PBEsol on HSE06 geometries predicts that F on O's site next to La on Hf's site in HfO2 (Pca21) (charge +1, spin 1/2, on the O site with 3 Hf at a mean 2.10 Å, about C1 symmetry, nucleus: Hf with 7 O at 2.02 to 2.26 Å, 2.1 Å from the atom with the most spin) (remark: a lower, rearranged state exists; the electron may be partly the host's own) has a spin density integrated over the atom's Voronoi cell of -0.008 electrons.